ordered Ta₀.₅Nb₀.₅W(001) slab in C2/c, d_slab = 9.2 Å by PBE -> D(E) averaged from about 0.2 eV below to about 0.2 eV above E_F 0.817 states/eV per atom